One NH3 molecule in low-density a-SiO2 (at the bottleneck of one simulation cell, within a ring of 8 Si and 8 O, centered 2.74 Å from the nearest atom of the unperturbed glass, shortest contact H···O 2.21 Å) was studied in r2SCAN+rVV10 (remark: not checked against measurements; the glass is a bond-switching model; the top is approximate, as no saddle converged), where its barrier to permeation (highest point of the easiest path through the glass, relative to the free gas) equals -0.16 eV, its barrier to diffusion (highest point of the easiest path through the glass, relative to the lowest site) equals 0.52 eV and its zero-point correction to the barrier to permeation equals 0.06 eV.